1. As₄BaCu₄Ra in Cmmm: DFT-r2SCAN ωp,min over all directions 3.23 eV, plasma frequency maximized over polarization directions 4.58 eV, RMS Fermi velocity vF,rms 5.29 10⁵ m/s, bulk resistivity times mean free path, ρ0λ 15.8 10⁻¹⁶ Ω m², ρλ along the best axis 13.2 10⁻¹⁶ Ω m², (ρλ)_max (worst axis) 24.8 10⁻¹⁶ Ω m²
2. Br₄ClO₃Y in Pc: r2SCAN+rVV10 lowest optical phonon frequency at Γ 24 cm⁻¹, top of the phonon spectrum at Γ with the LO–TO correction applied 794 cm⁻¹
3. SrCdSn2O6 in C2/m: a calculation of effective masses (r2SCAN on HSE06's structure, without spin-orbit coupling) hole effective mass in the lightest direction 1.60 m0, maximum eigenvalue of the hole effective-mass tensor 29.56 m0, separation ΔE between the top valence band and the next lower band at the hole band edge 0.42 eV, closest approach in energy of the next band to the lowest conduction band in the vicinity of the CBM 3.74 eV, minimum splitting between the top two valence bands near the VBM 0.11 eV
4. BeO₂Pb in C222₁: DFT-r2SCAN (remark: without LO-TO splitting) maximum zone-center phonon frequency (no LO-TO splitting) 923 cm⁻¹
5. Li6NCl3 in R-3: r2SCAN+D4 heat of formation -1.43 eV/atom
6. AgMo₂O₈Sc in P3̄m1: DFT-r2SCAN heat of formation -2.25 eV/atom
7. Bi₂PbPdSe₄ in R3̄m: rev-vdW-DF2 volume per atom 26.3 Å^3/atom
8. BiPS₄ in P1̄: DFT-HSE06 computed Eg (direct) 2.89 eV